GGA-PBE predicts that Al on the Ni site (Al_Ni) in rammelsbergite (NiAs2) (dopant: Al, 25%) has a density of states within about 0.4 eV of the Fermi level of 0.350 states/eV per atom.